First-principles data

DFT-PBEsol run on Ag₁₅P₄S₁₆Cl₃ (space group I-43d), (110) biaxial strain, ε∥ = +3%, ε⊥ = 0 finished: energy relative to the unstrained cell = 14.30 meV/atom, mean in-plane stress, positive in tension = 3.425 GPa
PET-MAD-S 1.6 (machine-learned potential) run on Pd₃Si₄ (space group R-3m), +1.2% biaxial strain parallel to (0001) finished: energy relative to the unstrained cell = 2.716 meV/atom, mean in-plane stress, positive in tension = 2.216 GPa
DFT (LDA) run on zinc-blende HgS, -3.6% uniaxial deformation along [111], cell otherwise fixed finished: energy relative to the unstrained cell = 9.868 meV/atom, uniaxial stress, positive in tension = -3.508 GPa
MACE-MPA-0 (machine-learned potential) run on Pt₂Ag₅Au₅ (space group Pmmm), +2% uniaxial deformation along [010], cell otherwise fixed finished: energy relative to the unstrained cell = 3.059 meV/atom, uniaxial stress, positive in tension = 2.738 GPa
PET-OMAD-S (machine-learned potential) run on AlB2-type NbB2 (space group P6/mmm), +6.75% shear strain between [1-100] and [11-20] finished: energy relative to the unstrained cell = 27.68 meV/atom, shear stress = 14.41 GPa
EAM (force field) run on Ag₅Cu₃ (space group Amm2), uniaxially strained by +0.8% along [010] finished: energy relative to the unstrained cell = 0.149 meV/atom, uniaxial stress, positive in tension = 0.369 GPa
DFT (LDA) run on ordered SrTe₀.₇₅S₀.₂₅ (space group Pm-3m), uniaxially strained by +1% along [001] finished: energy relative to the unstrained cell = 0.819 meV/atom, uniaxial stress, positive in tension = 0.953 GPa
WC run on SrAuO2 (space group C2/m), -1% uniaxial strain along [010] finished: energy relative to the unstrained cell = 0.716 meV/atom, uniaxial stress, positive in tension = -1.507 GPa
r2SCAN+rVV10 run on TiSnPtS₆ (space group P3m1), +1.6% biaxial strain parallel to (0001) finished: energy relative to the unstrained cell = 5.870 meV/atom, mean in-plane stress, positive in tension = 2.878 GPa
WC run on Ba₂BiBr (space group R-3m), -3% biaxial strain parallel to (0001) finished: energy relative to the unstrained cell = 8.979 meV/atom, mean in-plane stress, positive in tension = -1.188 GPa
DFT-PBEsol run on A15 Mo3Si (space group Pm-3n), -1.5% biaxial strain in the (001) plane finished: energy relative to the unstrained cell = 12.17 meV/atom, mean in-plane stress, positive in tension = -9.058 GPa
PET-OMat-S (machine-learned potential) run on AsTe (space group Fm-3m), under +1.2% shear between [001] and [110] finished: energy relative to the unstrained cell = 0.120 meV/atom, shear stress = 0.119 GPa
PET-OMat-S (machine-learned potential) run on TiFe₆Ge₄Si₂ (space group P6/mmm), uniaxially strained by -1.5% along [1-100] finished: energy relative to the unstrained cell = 1.565 meV/atom, uniaxial stress, positive in tension = -2.616 GPa
rVV10 run on C₄H₁₀Cl₂N₁₀Zn (space group C2/c), +2.4% biaxial strain parallel to (001) finished: energy relative to the unstrained cell = 0.970 meV/atom, mean in-plane stress, positive in tension = 0.561 GPa
vdW-DF2 run on Sn₄Ge₅Si₅ (space group R3m), +2% biaxial strain parallel to (0001) finished: energy relative to the unstrained cell = 6.943 meV/atom, mean in-plane stress, positive in tension = 1.972 GPa
DFT (r2SCAN) run on pyrite-type PtN₂, uniaxially strained by +1% along [001] finished: energy relative to the unstrained cell = 2.096 meV/atom, uniaxial stress, positive in tension = 7.097 GPa